Crystal, Case, Theory, Remark, Result
amorphous Al2O3 with 7.2 OH per nm², "reaction [C3H4F3S]* + MoO2Cl2 → Cl* + [C3H4F3S]MoO2Cl at a full inhibitor layer of CF3C2H4SH (bound by CF3C2H4SH + OH* → C3H4SF3* + H2O; 2.7 per nm²), less one molecule per cell,, 1.11 nm² cell, gas at 10 Pa", transition-state theory on HSE06-D3(BJ)//r²SCAN+rVV10, not checked against measurements; an unconfirmed saddle; one patch of a glass that a learned potential made; other bonds change too; the slab has a lower form; with estimated vibrations, "Arrhenius activation energy of the reaction from the adsorbed state at 400 °C 0.48 eV; common logarithm of the forward reaction rate coefficient (per second, from the adsorbed state) at 400 °C 9.6; log10 of the reaction probability at 400 °C 0.0"
"iridium (111) surface, bare before adsorption, with 23.6 × 10¹⁴ F atoms/cm² adsorbed", "reaction HF(g) → F(surface) + 1/2 H2(g), lateral cell area of 0.76 nm²", r²SCAN+rVV10, "this method missed its lab check; a rebuilt layer, which a real surface needn't reach", ΔEr averaged over coverage from 0 to this value 0.51 eV